Formula; Case; Theory; Remark; Result
amorphous In-Ga-O with In:Ga = 1:5; "O atom (neighbours Ga at 1.93 Å (which has 4 O), Ga at 2.17 Å (6 O), In at 2.19 Å (6 O), In at 2.36 Å (6 O); 2.62 Å from the defect) at an O vacancy holding two H (charge +1; as H2; the missing O was bonded to 3 Ga; nearest metals Ga at 2.2 Å, Ga at 2.2 Å, Ga at 2.5 Å, In at 3.5 Å and Ga at 3.7 Å)"; LAK on r2SCAN geometries; "a learned potential made the glass; it may ionize in a larger cell; this form is never the stable one in HSE06"; "net s spin on the atom (in its PAW sphere) 0.005 electrons; net p spin on the atom (in its PAW sphere) 0.044 electrons"
polar orthorhombic (Pca21) HfO2 with Ba on 6.25% of the cation sites and Mo on 6.25% of the cation sites; stress-free, one quasi-random Hf28Ba2Mo2O64 cell; DFT-r2SCAN; not checked against measurements; "lattice constant a 5.332 Å; lattice constant b 5.093 Å; lattice constant c 5.123 Å"